Simulation summary

TASK on r2SCAN geometries gives Ce_Zn-doped MgZnO2 (Pmc2_1, 3.12% of Zn sites, 6.6×10^20 cm^-3) (chemically ordered alloy, periodic neutral impurities, r2SCAN lattice of the undoped host, spin-orbit coupling neglected) (remark: not checked against measurements) a mean energy of the minority-spin Ce f level in the conduction band (above the valence band edge) of 5.86 eV, a bottom of the minority-spin Ce f level in the conduction band (above the valence band edge) of 5.49 eV, a top of the minority-spin Ce f level in the conduction band (above the valence band edge) of 6.33 eV, a filling of the minority-spin Ce f level in the conduction band of 0.0 % and a share on Ce of the minority-spin Ce f level in the conduction band of 82 %.